Simulation summary

hybrid DFT (HSE06) gives CaMgGe (#62) a calculated minimum vertical gap between the valence and conduction bands of 0.37 eV, a density of 3.25 g cm⁻³ and a formation energy ΔEcp relative to the most competing phases of -129 meV atom⁻¹.
Experimentally, TiO2 (anatase, I41/amd) has a smallest direct gap of 3.5 eV. DFT (r2SCAN) predicts that titania (TiO2) (#164) has a calculated minimum vertical gap between the valence and conduction bands of 3.25 eV.
hybrid DFT (HSE06) predicts that CsAsTeO6 (#91) has a calculated minimum vertical gap between the valence and conduction bands of 2.03 eV.
r2SCAN+U predicts that NiAsO4 (P3121) has a calculated minimum vertical gap between the valence and conduction bands of 1.59 eV.
hybrid DFT (HSE06) gives Ba2HoTaO6 (I4/m) (remark: 4f levels left out) a calculated minimum vertical gap between the valence and conduction bands of 5.20 eV.
hybrid DFT (HSE06) predicts that K2PtSe2 (#71) has a calculated minimum vertical gap between the valence and conduction bands of 2.63 eV and a calculated band gap with SOC of 2.00 eV.
hybrid DFT (HSE06) gives Na2CuN (Pnma) a calculated minimum vertical gap between the valence and conduction bands of 1.77 eV, a density of 3.38 g cm⁻³ and a formation energy ΔEcp relative to the most competing phases of 59 meV atom⁻¹.
As measured, KNO2 (Cm) has a density of 1.915 g/cm³ (monoclinic). hybrid DFT (HSE06) predicts that potassium nitrite (KNO2) (#8) has a calculated minimum vertical gap between the valence and conduction bands of 4.67 eV, a density of 1.86 g cm⁻³ and a formation energy ΔEcp relative to the most competing phases of -3 meV atom⁻¹.
hybrid DFT (HSE06) gives MgInF3 (Pm-3m) a calculated minimum vertical gap between the valence and conduction bands of 4.05 eV.
hybrid DFT (HSE06) gives Li7Bi2S2Br9 (#139) a calculated minimum vertical gap between the valence and conduction bands of 1.37 eV.
hybrid DFT (HSE06) predicts that RbCN (#160) has a calculated minimum vertical gap between the valence and conduction bands of 7.30 eV.
hybrid DFT (HSE06) gives Na2CdSe2 (#15) a calculated minimum vertical gap between the valence and conduction bands of 2.35 eV and a density of 3.81 g cm⁻³.